Calculated properties

Calculations on the (010) surface of triclinic GaPdF6 [P-1] (11.2 Å thin film) with PET-MAD-S 1.6 (machine-learned potential) yield a surface energy per unit area of 0.38 J/m². Calculations on tetragonal Rh2HoB2C [I4/mmm] with r²SCAN (remark: not the ground state) yield a magnetic moment per atom of 0.67 μ_B/atom. With GAM, we obtain for the (110) surface of Fe4IrAl5 [P4/mmm] (8.2 Å film) (remark: doubtful) a work function of 4.53 eV. Calculations on a neutral F vacancy (site 1 of 3) in a sheet of In3SeF7 (33-atom cell) with LDA (remark: doubtful) yield a net magnetic moment of the simulation cell (spin only) of 0.468 μB and a maximum atom-resolved spin moment of 0.059 μB. With r²SCAN, we obtain for Cl substituting for B in AlB2-type YB2 [P6/mmm] (1 in 16) a density of states within about 0.4 eV of the Fermi energy of 0.264 states/eV per atom. Calculations on Bi substituting for Sb in Sr2Au2Sb [Immm] (16.7% Bi) with GGA-PBEsol yield a density of states within about 0.4 eV of the Fermi energy of 0.490 states/eV per atom. With HSEsol, we obtain for beta-Y2Si2O7 [C2/m] a calculated widest DOS gap near the Fermi level EF of 6.567 eV and a calculated E_gap (HOMO-LUMO) of 6.567 eV. Calculations on the (100) surface of orthorhombic Ni5Ge [Cmmm] (10.6 Å thin film) with GGA-PBEsol yield a surface energy per unit area of 2.33 J/m². With PBEsol+DMFT, we obtain for monoclinic CoC14N2H18O5 [Pm] a long-time d-shell moment in the paramagnet (maximum over sites) of 2.868 μB and an instantaneous d-shell moment (maximum over sites) of 2.895 μB. With PET-OMAD-S (machine-learned potential), we obtain for a neutral vacancy on the Zr sublattice (V(Zr)) (6-fold site) in monoclinic SnAlZr10Sb4 [C2] (32-atom supercell, elemental reference states) a formation enthalpy of 1.85 eV. Calculations on a neutral In-on-Ba antisite defect (In(Ba)) in tetragonal In3ZnBa [I4mm] (simulation box of 25 atoms) with GGA-PBEsol yield a density of states within about 0.4 eV of the Fermi energy of 0.391 states/eV per atom. With r2SCAN+SOC, we obtain for hexagonal Y4As3Te [P63/mmc] a density of states within about 0.4 eV of the Fermi energy of 0.248 states/eV per atom.